First-principles data

scalar-relativistic r2SCAN run on Pt–Pb pair (neutral atoms, isolated), b = 0 trajectory on the lowest electronic state found, as a function of relative translational energy (remark: not checked against measurements; lacks spin-orbit coupling, which matters here) finished: minimum interatomic separation R_min in a collision at 1 eV = 1.934 Å, minimum interatomic separation R_min in a collision at 3 eV = 1.879 Å, minimum interatomic separation R_min in a collision at 10 eV = 1.751 Å, minimum interatomic separation R_min in a collision at 30 eV = 1.567 Å, minimum interatomic separation R_min in a collision at 100 eV = 1.308 Å
scalar-relativistic ωB97M-V run on Y–Ba pair (neutral atoms, isolated), b = 0 trajectory on the lowest electronic state found, as a function of relative translational energy (remark: not checked against measurements) finished: minimum interatomic separation R_min in a collision at 1000 eV = 0.707 Å, minimum interatomic separation R_min in a collision at 3000 eV = 0.503 Å
scalar-relativistic CCSD(T) run on Al–P pair (neutral atoms, isolated), b = 0 trajectory on the lowest electronic state found, as a function of relative translational energy (remark: not checked against measurements) finished: minimum interatomic separation R_min in a collision at 1 eV = 1.684 Å, minimum interatomic separation R_min in a collision at 3 eV = 1.587 Å, minimum interatomic separation R_min in a collision at 10 eV = 1.399 Å, minimum interatomic separation R_min in a collision at 30 eV = 1.144 Å, minimum interatomic separation R_min in a collision at 100 eV = 0.833 Å, minimum interatomic separation R_min in a collision at 300 eV = 0.605 Å
scalar-relativistic ωB97M-V run on Pt–Au pair (neutral atoms, isolated), b = 0 trajectory on the lowest electronic state found, as a function of relative translational energy (remark: not checked against measurements; lacks spin-orbit coupling, which matters here) finished: minimum interatomic separation R_min in a collision at 1 eV = 2.007 Å, minimum interatomic separation R_min in a collision at 3 eV = 1.921 Å, minimum interatomic separation R_min in a collision at 10 eV = 1.754 Å, minimum interatomic separation R_min in a collision at 30 eV = 1.541 Å, minimum interatomic separation R_min in a collision at 100 eV = 1.276 Å
scalar-relativistic ωB97M-V run on an isolated pair of neutral Na and Bi atoms, lowest electronic state found, head-on collision, by centre-of-mass energy (remark: not checked against measurements) finished: minimum interatomic separation R_min in a collision at 300 eV = 0.798 Å, minimum interatomic separation R_min in a collision at 1000 eV = 0.556 Å, minimum interatomic separation R_min in a collision at 3000 eV = 0.3829 Å
scalar-relativistic LDA run on Nb–Rh pair (neutral atoms, isolated), b = 0 trajectory on the lowest electronic state found, as a function of relative translational energy (remark: not checked against measurements) finished: minimum interatomic separation R_min in a collision at 1000 eV = 0.678 Å, minimum interatomic separation R_min in a collision at 3000 eV = 0.4804 Å
scalar-relativistic CCSD(T) run on Tc–Pd pair (neutral atoms, isolated), b = 0 trajectory on the lowest electronic state found, as a function of relative translational energy (remark: not checked against measurements) finished: minimum interatomic separation R_min in a collision at 30 eV = 1.381 Å, minimum interatomic separation R_min in a collision at 100 eV = 1.136 Å, minimum interatomic separation R_min in a collision at 300 eV = 0.915 Å, minimum interatomic separation R_min in a collision at 1000 eV = 0.691 Å, minimum interatomic separation R_min in a collision at 3000 eV = 0.4912 Å
scalar-relativistic LDA run on single gas-phase pair of neutral V atoms, b = 0 trajectory on the lowest electronic state found, as a function of relative translational energy (remark: not checked against measurements) finished: minimum interatomic separation R_min in a collision at 1 eV = 1.326 Å, minimum interatomic separation R_min in a collision at 3 eV = 1.289 Å, minimum interatomic separation R_min in a collision at 10 eV = 1.202 Å, minimum interatomic separation R_min in a collision at 30 eV = 1.067 Å, minimum interatomic separation R_min in a collision at 100 eV = 0.870 Å, minimum interatomic separation R_min in a collision at 300 eV = 0.686 Å
scalar-relativistic r2SCAN run on H–I pair (neutral atoms, isolated), b = 0 trajectory on the lowest electronic state found, as a function of relative translational energy (remark: not checked against measurements) finished: minimum interatomic separation R_min in a collision at 1000 eV = 0.2083 Å, minimum interatomic separation R_min in a collision at 3000 eV = 0.1112 Å
scalar-relativistic LDA run on Li–Au pair (neutral atoms, isolated), b = 0 trajectory on the lowest electronic state found, as a function of relative translational energy (remark: not checked against measurements) finished: minimum interatomic separation R_min in a collision at 1000 eV = 0.3579 Å, minimum interatomic separation R_min in a collision at 3000 eV = 0.2239 Å
scalar-relativistic MP2 run on H–Lu pair (neutral atoms, isolated), b = 0 trajectory on the lowest electronic state found, as a function of relative translational energy (remark: not checked against measurements) finished: minimum interatomic separation R_min in a collision at 1 eV = 1.244 Å, minimum interatomic separation R_min in a collision at 3 eV = 1.155 Å, minimum interatomic separation R_min in a collision at 10 eV = 0.972 Å, minimum interatomic separation R_min in a collision at 30 eV = 0.757 Å, minimum interatomic separation R_min in a collision at 100 eV = 0.536 Å, minimum interatomic separation R_min in a collision at 300 eV = 0.3633 Å
scalar-relativistic r2SCAN run on Rh–Pt pair (neutral atoms, isolated), b = 0 trajectory on the lowest electronic state found, as a function of relative translational energy (remark: not checked against measurements; lacks spin-orbit coupling, which matters here) finished: minimum interatomic separation R_min in a collision at 1 eV = 1.815 Å, minimum interatomic separation R_min in a collision at 3 eV = 1.751 Å, minimum interatomic separation R_min in a collision at 10 eV = 1.616 Å, minimum interatomic separation R_min in a collision at 30 eV = 1.433 Å, minimum interatomic separation R_min in a collision at 100 eV = 1.192 Å
scalar-relativistic LDA run on Co–Hg pair (neutral atoms, isolated), b = 0 trajectory on the lowest electronic state found, as a function of relative translational energy (remark: not checked against measurements) finished: minimum interatomic separation R_min in a collision at 1000 eV = 0.657 Å, minimum interatomic separation R_min in a collision at 3000 eV = 0.4806 Å
scalar-relativistic r2SCAN run on H–Ar pair (neutral atoms, isolated), b = 0 trajectory on the lowest electronic state found, as a function of relative translational energy (remark: not checked against measurements) finished: minimum interatomic separation R_min in a collision at 1000 eV = 0.1261 Å, minimum interatomic separation R_min in a collision at 3000 eV = 0.0591 Å
scalar-relativistic ωB97M-V run on Mg–Hg pair (neutral atoms, isolated), b = 0 trajectory on the lowest electronic state found, as a function of relative translational energy (remark: not checked against measurements) finished: minimum interatomic separation R_min in a collision at 1 eV = 2.337 Å, minimum interatomic separation R_min in a collision at 3 eV = 2.013 Å, minimum interatomic separation R_min in a collision at 10 eV = 1.656 Å, minimum interatomic separation R_min in a collision at 30 eV = 1.352 Å, minimum interatomic separation R_min in a collision at 100 eV = 1.054 Å, minimum interatomic separation R_min in a collision at 300 eV = 0.799 Å
scalar-relativistic ωB97M-V run on Zn–Pb pair (neutral atoms, isolated), b = 0 trajectory on the lowest electronic state found, as a function of relative translational energy (remark: not checked against measurements) finished: minimum interatomic separation R_min in a collision at 300 eV = 0.921 Å, minimum interatomic separation R_min in a collision at 1000 eV = 0.678 Å, minimum interatomic separation R_min in a collision at 3000 eV = 0.4996 Å
scalar-relativistic Hartree-Fock run on Te–I pair (neutral atoms, isolated), b = 0 trajectory on the lowest electronic state found, as a function of relative translational energy (remark: not checked against measurements) finished: minimum interatomic separation R_min in a collision at 1 eV = 2.250 Å, minimum interatomic separation R_min in a collision at 3 eV = 2.131 Å, minimum interatomic separation R_min in a collision at 10 eV = 1.901 Å, minimum interatomic separation R_min in a collision at 30 eV = 1.635 Å, minimum interatomic separation R_min in a collision at 100 eV = 1.306 Å, minimum interatomic separation R_min in a collision at 300 eV = 1.025 Å
scalar-relativistic LDA run on an isolated pair of neutral Ni and Sn atoms, lowest electronic state found, head-on collision, by centre-of-mass energy (remark: not checked against measurements) finished: minimum interatomic separation R_min in a collision at 1000 eV = 0.618 Å, minimum interatomic separation R_min in a collision at 3000 eV = 0.4469 Å
scalar-relativistic ωB97M-V run on F–Au pair (neutral atoms, isolated), b = 0 trajectory on the lowest electronic state found, as a function of relative translational energy (remark: not checked against measurements) finished: minimum interatomic separation R_min in a collision at 1000 eV = 0.511 Å, minimum interatomic separation R_min in a collision at 3000 eV = 0.3476 Å
scalar-relativistic MP2 run on an isolated pair of neutral Ca and Zr atoms, lowest electronic state found, head-on collision, by centre-of-mass energy (remark: not checked against measurements) finished: minimum interatomic separation R_min in a collision at 3 eV = 1.925 Å, minimum interatomic separation R_min in a collision at 10 eV = 1.643 Å, minimum interatomic separation R_min in a collision at 30 eV = 1.365 Å, minimum interatomic separation R_min in a collision at 100 eV = 1.065 Å, minimum interatomic separation R_min in a collision at 300 eV = 0.814 Å, minimum interatomic separation R_min in a collision at 1000 eV = 0.564 Å
scalar-relativistic MP2 run on Ar–Rh pair (neutral atoms, isolated), b = 0 trajectory on the lowest electronic state found, as a function of relative translational energy (remark: not checked against measurements) finished: minimum interatomic separation R_min in a collision at 1000 eV = 0.567 Å, minimum interatomic separation R_min in a collision at 3000 eV = 0.3876 Å
scalar-relativistic ωB97M-V run on H–Pd pair (neutral atoms, isolated), b = 0 trajectory on the lowest electronic state found, as a function of relative translational energy (remark: not checked against measurements) finished: minimum interatomic separation R_min in a collision at 1 eV = 1.097 Å, minimum interatomic separation R_min in a collision at 3 eV = 1.022 Å, minimum interatomic separation R_min in a collision at 10 eV = 0.876 Å, minimum interatomic separation R_min in a collision at 30 eV = 0.702 Å, minimum interatomic separation R_min in a collision at 100 eV = 0.508 Å, minimum interatomic separation R_min in a collision at 300 eV = 0.3448 Å
scalar-relativistic r2SCAN run on V–Zr pair (neutral atoms, isolated), b = 0 trajectory on the lowest electronic state found, as a function of relative translational energy (remark: not checked against measurements; r2SCAN's free V atom has a configuration that isn't the lowest in CCSD(T); r2SCAN's free Zr atom has a configuration that isn't the lowest in CCSD(T)) finished: minimum interatomic separation R_min in a collision at 1 eV = 1.622 Å, minimum interatomic separation R_min in a collision at 3 eV = 1.556 Å, minimum interatomic separation R_min in a collision at 10 eV = 1.423 Å, minimum interatomic separation R_min in a collision at 30 eV = 1.245 Å, minimum interatomic separation R_min in a collision at 100 eV = 1.015 Å, minimum interatomic separation R_min in a collision at 300 eV = 0.802 Å
scalar-relativistic Hartree-Fock run on Mg–W pair (neutral atoms, isolated), b = 0 trajectory on the lowest electronic state found, as a function of relative translational energy (remark: not checked against measurements) finished: minimum interatomic separation R_min in a collision at 300 eV = 0.766 Å, minimum interatomic separation R_min in a collision at 1000 eV = 0.541 Å, minimum interatomic separation R_min in a collision at 3000 eV = 0.3734 Å